{"formula": "amorphous SiO2 with 4.1 F per nm²", "case": "reaction F* + Hf(MeCp)2Me(OMe) → OMe* + Hf(MeCp)2MeF (Hf(MeCp)2Me(OMe) = methoxo(methyl)bis(methylcyclopentadienyl)hafnium), 1.45 nm² cell, gas at 10 Pa", "xc": "transition-state theory on optB88-vdW//r2SCAN+rVV10", "remark": "not checked against measurements; one patch of a glass that a learned potential made; the slab has a lower form", "common logarithm of k_des in s⁻¹ for the volatile product at 250 °C": 11.5}
{"formula": "Cu2O(100) surface with 5.6 bridging OH per nm² (a model of copper's native oxide), on which O-H* + MoOF4 has given O-MoOF3* + HF, carrying that product", "case": "reaction MoOF3* + H2 → MoHOF2* + HF, at a gas pressure of 10 Pa, in a 1.43 nm² simulation cell", "xc": "transition-state theory on r2SCAN+rVV10", "remark": "not checked against measurements; the precursor's own reaction is doubtful", "common logarithm of k_des in s⁻¹ for the volatile product at 250 °C": 11.0, "log10 of the reactive sticking probability at 250 °C": -13.7}
{"formula": "a-Si3N4 with 4.3 NH2/nm² and 4.3 NH/nm²", "case": "reaction N-H* + Ru(EtCp)2 → N-Ru(EtCp)* + EtCpH (Ru(EtCp)2 = bis(ethylcyclopentadienyl)ruthenium) at a full inhibitor layer of (3-aminopropyl)triethoxysilane (bound by APTES → SiC9H22NO3* + H*; 1.7 per nm²), at a gas pressure of 10 Pa, in a 1.16 nm² simulation cell", "xc": "transition-state theory on optB88-vdW//r2SCAN+rVV10", "remark": "not checked against measurements; its edge-sharing tetrahedra may be unusually reactive; one patch of a glass that a learned potential made; the reference layer relaxed to a lower form; the separated products may be too high; the slab has a lower form; with estimated vibrations", "common logarithm of k_des in s⁻¹ for the volatile product at 250 °C": 12.1}
{"formula": "amorphous HfO2 at 6.7 OH per nm² with surface O-MoO2Br* formed via O-H* + MoO2Br2 → O-MoO2Br* + HBr", "case": "reaction MoO2Br* + H2 → MoHO2* + HBr, at a gas pressure of 10 Pa, in a 1.19 nm² simulation cell", "xc": "transition-state theory on r2SCAN+rVV10", "remark": "not checked against measurements; one patch of a glass that a learned potential made", "common logarithm of k_des in s⁻¹ for the volatile product at 250 °C": 11.3, "log10 of the reactive sticking probability at 250 °C": -14.2}
{"formula": "clean (0001) surface of ruthenium", "case": "reaction [C4H10O3P]H* + Hf(NEtMe)4 → [C4H10O3P]Hf(NEtMe)3* + HNEtMe (Hf(NEtMe)4 = tetrakis(ethylmethylamido)hafnium) at a full inhibitor layer of butylphosphonic acid (bound by BuPO3H2 → PC4H10O3* + ½ H2; 5.7 per nm²), less one molecule per cell,, at a gas pressure of 10 Pa, in a 1.57 nm² simulation cell", "xc": "transition-state theory on rev-vdW-DF2//r2SCAN+rVV10", "remark": "not checked against measurements; a chelated product may be lower; a product has no bond to the surface, and might desorb; the reference layer relaxed to a lower form; the separated products may be too high; with estimated vibrations", "common logarithm of k_des in s⁻¹ for the volatile product at 250 °C": 12.2}
{"formula": "H-terminated Si(110) (one H per top-layer Si atom)", "case": "reaction Si-H* + HfCl4 → Si-Cl* + HfHCl3, at a gas pressure of 10 Pa, in a 1.25 nm² simulation cell", "xc": "transition-state theory on optB88-vdW//r2SCAN+rVV10", "remark": "not checked against measurements", "common logarithm of k_des in s⁻¹ for the volatile product at 250 °C": 13.0}